First-principles data

compound	case	theory	remark	result
amorphous In-Ga mixed oxide with a molar In-to-Ga ratio of 2:1	O atom (bonded to 4 In; to 3 In without the defect; 1.92 Å from the defect) at an O vacancy (charge +2; the missing O was bonded to 4 In; nearest metals In at 2.3 Å, In at 2.4 Å, In at 2.5 Å, In at 2.8 Å and In at 3.0 Å)	r²SCAN	such values missed their lab check; a learned potential made the glass	¹⁷O NMR quadrupolar coupling parameter C_Q -3.45 MHz; EFG asymmetry parameter η 0.48
AlN(0001) slab with three F adatoms per four first-layer Al atoms	Al atom (bonded to 3 Cl, and to 2 F of the surface) of intact adsorbed AlCl3, θ = 1.00 nm⁻²	r2SCAN ΔSCF on r2SCAN+rVV10 geometries	not checked against measurements; the slab has an unscreened polarization field; partly dissociated, with a bond stretched by over 18%; at best metastable, as a reacted form is lower; a bond of the surface opens	ΔBE(Al 2p3/2) vs. gas-phase AlCl3 (reference Al bonded to 3 Cl) -0.18 eV; Al 2p3/2 XPS shift due to initial-state effects, relative to Al with 3 bonded Cl neighbors in AlCl3 vapor 0.82 eV; final-state contribution to the Al 2p3/2 core-level shift relative to Al bonded to 3 Cl in gas-phase AlCl3 -1.00 eV